We ran rev-vdW-DF2 on a bilayer of α-In2Se3 (fourfold side up) on α-In2Se3 (fourfold side down) midway between AbBcA BaCcB and AbBcA CbAaC stacking (site order bottom to top, uppercase = anion, symmetric double-gate doping, Tel = 300 K, fixed ions) (remark: not checked against measurements) and found that its electronic free energy relative to AbBcA BaCcB stacking with 3×10¹³ electrons per cm² is 23.58 meV per unit cell. We ran HSE06 on r2SCAN geometries on a Zn atom (bonded to 4 O; 3.36 Å from the defect) at interstitial H (charge +1; as a hydroxyl; nearest metals Zn at 2.6 Å, Zn at 2.6 Å, In at 2.6 Å, Zn at 2.8 Å and Zn at 2.8 Å) in amorphous In-Ga-Zn oxide (In:Ga:Zn = 5:1:6) (remark: such values missed their lab check; a learned potential made the glass; includes a lasting rearrangement of the glass) and found that its electric quadrupole interaction constant C_Q(⁶⁷Zn) is -14.4 MHz. We ran rev-vdW-DF2 on Si substituting for Al at the coincidence interface of NiAl(110) with two sheets of graphene (solute coverage of one atom per 1.04 nm², surface unit cells matched 9:20, relative rotation 30°, 0.8% and -1.2% strain on graphene) (remark: the same calculation in r2SCAN missed its lab check; an idealized interface, with no sites tried inside the graphene) and found that its free-surface minus interface segregation energy per solute atom (Rice-Wang, negative = embrittling), with the solute on the NiAl fracture surface is 0.02 eV. When the reaction H2O(g) → O(surface) + H2(g) on O-adsorbed Al(100) (θ = 6.3 O/nm², initially adsorbate-free surface) (1.27 nm² surface cell) is calculated with r2SCAN+rVV10 (remark: this method missed its lab check; a rebuilt layer, which a real surface needn't reach), the average ΔE of reaction over the coverage range from zero to the present coverage is -2.33 eV.